First-principles data

Calculations on Ni3Si (trinickel silicide) (space group Pm-3m) (Cu3Au-type (L1_2), tensile loading in the [100] direction, zero transverse and shear stresses) with DFT-r2SCAN (remark: not checked against measurements; run without spin, though a magnetic state lies lower at the highest stress; approximate; only a few wavevectors were tested) yield a true stress at the first instability (by a soft phonon) of 11.6 GPa and an engineering tensile strain at the first instability of 4.8 %.
Calculations on HfB2 (hafnium diboride) (space group P6/mmm) (AlB2 structure, sheared on the (0001) plane in the [1-100] direction, all other stresses zero) with DFT-r2SCAN (remark: not checked against measurements; approximate; only a few wavevectors were tested) yield a true stress at the first instability (by a soft phonon) of 43.4 GPa and an engineering shear strain at the first instability of 24.1 %.
With DFT-r2SCAN, we obtain for TaAl3 (space group I4/mmm) (D022 structure, in uniaxial strain normal to (001), lateral lattice held) (remark: not checked against measurements; approximate; only a few wavevectors were tested) a true stress at the first instability (by a soft phonon) of 29.2 GPa and an engineering tensile strain at the first instability of 15.6 %.
Calculations on CoSi2 (cobalt disilicide) (space group Fm-3m) (CaF2 prototype, tensile axis ∥ [211], all other σij = 0) with DFT-r2SCAN (remark: not checked against measurements; approximate; only a few wavevectors were tested) yield a true stress at the first instability (by a soft phonon) of 14.2 GPa and an engineering tensile strain at the first instability of 8.3 %.
Calculations on NaCl (sodium chloride) (space group Fm-3m) (shear plane (111), shear direction [11-2], remaining stresses zero) with DFT-r2SCAN (remark: not checked against measurements; approximate; only a few wavevectors were tested) yield a true stress at the first instability (by a soft phonon) of 4.35 GPa and an engineering shear strain at the first instability of 25.4 %.